{"compound": "Sc2Fe3Ir", "space_group": "R-3m", "method": "DFT (r2SCAN)", "net magnetization [μB/atom]": 1.10}
{"compound": "Ca1 O5 W1 Zn1", "space_group": "P21/c", "method": "DFT (r2SCAN)", "E_form [eV per atom]": -2.39}
{"compound": "Ac1 Cs1 Te2", "space_group": "P63/mmc", "system": "neutral tellurium monovacancy (V_Te)", "method": "r²SCAN+rVV10", "change in total supercell magnetisation on introducing a vacancy [μ_B]": 0.00}
{"compound": "K8Tl3MgNbO3F12", "space_group": "I4mm", "method": "hybrid DFT (HSE06)", "calculated Eg [eV]": 3.00}
{"compound": "B2 O6 S1 (001) surface", "space_group": "Ibam", "method": "r²SCAN+rVV10", "remark": "may be polar", "surface energy γ [J/m2]": 2.08}
{"compound": "As3 H1 Mo3 Na4", "space_group": "P63/m", "method": "hybrid DFT (HSE06)", "calculated minimum vertical gap between the valence and conduction bands [eV]": 0.32}
{"compound": "Na3Ba2Th3F18", "space_group": "Im-3m", "method": "DFT (r2SCAN)", "net magnetization [μB/atom]": 0.00}
{"compound": "Co2 Ge1 Ti1 (110) surface", "space_group": "Fm-3m", "method": "DFT (r2SCAN)", "r²SCAN adsorption energy E_ads of molecularly adsorbed NH3 [eV]": -1.20}
{"compound": "lead disulfide (PbS2)", "space_group": "I4/mcm", "method": "r²SCAN+rVV10", "E_form [eV per atom]": -0.42}
{"compound": "Ag1 Bi2 O10 Ta1 Te2 (100) surface", "space_group": "P-1", "method": "DFT (r2SCAN)", "surface energy γ [J/m2]": 0.40}
{"compound": "Dy3CdO2(BH4)2Br4F", "space_group": "Pm", "system": "(001) surface", "method": "band alignment (HSE06, as a correction to r²SCAN+rVV10)", "remark": "4f levels left out", "minimum band offset relative to GaAs (HSE06) [eV]": 0.55, "hybrid-functional (HSE06) hole barrier ΔEv from GaAs for the most stable surface [eV]": 2.64, "HSE06 CBO vs. GaAs at the lowest-energy facet [eV]": 0.55}
{"compound": "In1 Zr1", "space_group": "Cmcm", "method": "DFT (r2SCAN)", "net magnetization [μB/atom]": 0.00}